Simulation summary

Q: What does r²SCAN give for orthorhombic CaCoZn3 (Cmcm)?
A: The Ca 3d PDOS at EF (states/eV/Ca atom) is 0.40, the Co 3d PDOS at EF (states/eV/Co atom) is 0.54 and the Zn 3d PDOS at EF (states/eV/Zn atom) is 0.008.

Q: What does r²SCAN give for orthorhombic YbZn2 (Imma)?
A: The mean atoms-in-molecules (AIM) basin volume for Yb is 17.4 Å^3 and the mean atoms-in-molecules (AIM) basin volume for Zn is 20.7 Å^3.